| Compound | Space group | Theory | Remark | E_form [eV atom⁻¹] |
|---|---|---|---|---|
| Ir2AgPt3Ni2Al8 | Amm2 | PET-OMat-S (machine-learned potential) | doubtful: it relaxed to a cell whose proportions differ from the given one's by over 8% | -0.73 |